Computed values

ytterbium-doped ZrO$_2$, monoclinic P21/c polymorph, 12.5% cation-site substitution, 3.12% of O sites vacant as compensation (fully relaxed, single Zr$_{28}$Yb$_4$O$_{62}$ SQS) was studied in HSE06 hybrid DFT, where its direction-averaged clamped-strain static permittivity equals 18.5, its lowest principal static κ at fixed strain equals 16.0, its intermediate principal static dielectric constant at constant strain equals 19.5 and its largest principal static dielectric constant at fixed strain equals 20.1.

La-doped polar orthorhombic Hf$_{0.5}$Zr$_{0.5}$O$_2$ (Pca2₁) with La on 12.5% of cation sites and charge-compensating vacancies on 3.12% of O sites (fully relaxed, single Hf$_{14}$Zr$_{14}$La$_4$O$_{62}$ SQS) was studied in r²SCAN+rVV10, where its direction-averaged clamped-strain static permittivity equals 27.1, its κ along the long axis a (static, fixed strain) equals 23.8, its b-axis static k value at fixed strain equals 25.8 and its ε$_{cc}$(0) at fixed strain, c being the polar axis equals 31.6.

Within r²SCAN+rVV10, Pb-doped polar orthorhombic HfO$_2$ (Pca2₁) with Pb on 6.25% of cation sites and charge-compensating vacancies on 3.12% of O sites (fully relaxed, single Hf$_{30}$Pb$_2$O$_{62}$ SQS) is found to have a direction-averaged clamped-strain static permittivity of 21.9, a κ along the long axis a (static, fixed strain) of 20.3, a b-axis static k value at fixed strain of 22.4 and an ε$_{cc}$(0) at fixed strain, c being the polar axis of 23.2.

Within DFT-LDA, lanthanum and tantalum co-doped tetragonal-phase ZrO$_2$ (P42/nmc), at 6.25% and 6.25% of cation sites, respectively (in-plane cell vectors of the polar phase's (001) plane scaled by 0% biaxial strain, own orientation of lowest energy, one special quasi-random Zr$_{28}$La$_2$Ta$_2$O$_{64}$ cell) (remark: the same calculation in r2SCAN+rVV10 missed its lab check) is found to have a direction-averaged clamped-strain static permittivity of 47.5, a static permittivity normal to the film at fixed strain, with its fourfold axis in the film's plane of 66.8, a lowest principal static κ at fixed strain of 22.2, an intermediate principal static dielectric constant at constant strain of 52.6 and a largest principal static dielectric constant at fixed strain of 67.8.